| compound | symmetry | system | theory | Bader charge of Zr (one atom 4.4 Å from the defect's centre) [e] |
|---|---|---|---|---|
| monoclinic zirconium oxide | P2_1/c | Mg(Zr)-Mg(Zr) associate, defect charge of -2 | r2SCAN | 2.65 |